Computed values

Compound	Space group	Case	Functional	Result
Ca6TiO8	Fm-3m	-	r²SCAN+U	E_form -3.3 eV atom⁻¹
CuTe7Se8O32	P1	-	r2SCAN	E_form -0.9 eV atom⁻¹
NiZnSn	F-43m	(210) surface, no spin	r2SCAN	E_vac − E_F 4.4 eV
diphosphorus triselenide	P21/c	-	r²SCAN+rVV10	net magnetic moment μ 0.0 μ_B/atom
ZrMoN(001) surface	P4/nmm	-	PBEsol	specific surface energy 1.6 J/m^2
V2IrC	P63/mmc	-	r2SCAN	shear modulus G 159 GPa; Young modulus 404 GPa
tetragonal zirconium oxysulfide	-	-	HSE06	theoretical E_g^dir 1.63 eV
CeIrAsN	P4/nmm	-	r2SCAN	elongation of the Wulff shape 1; degree of flatness of the equilibrium particle shape 1.62; weighted surface energy of the Wulff shape 1.05 J/m^2; formation energy at a particle size of 5 nm -1.008 eV atom⁻¹; sphericity of the Wulff shape 0.89; contribution of {001} to the surface area of the equilibrium crystal shape (ECS) 14 %
LiSrAgSiS4	I-4	-	r2SCAN	bulk modulus B 50 GPa
Tm5InGa2	I4/mcm	-	r2SCAN	crystallographic density D_x 9.01 g/cm^3; energy above the convex hull of competing phases -13 meV/atom; density of states at the Fermi energy 0.57 per eV per atom
CdBe4Te5(210) surface	I-4	-	r2SCAN	specific surface energy 0.4 J/m^2
Pt2Tl3	R-3c	-	r2SCAN	shear modulus G 13 GPa; Young modulus 37 GPa